{"formula": "α-cristobalite SiO2(101) with 4.9 single silanols per nm²", "case": "etch step (*O)3Si(OH) + HCOOH(g) → (*O)2Si(OCHO)(OH) + *OH (HCOOH breaking the Si-O back bond), 1.63 nm² cell", "xc": "r²SCAN+rVV10", "remark": "charges from the smooth valence density", "AIM atomic charge of the reacting Si at the TS geometry [e]": 3.22, "AIM atomic charge of the reacting H at the TS geometry [e]": 0.70}